formula  symmetry  system  method  magnetization M [μ_B/atom]
CuMnSe2  R-3m  (11-20) surface, 5.6 Å film  GGA-PBE  1.02
CrAu3(1 1 1)  Pm-3m, #221  9.3 Å film  GGA-PBEsol  1.10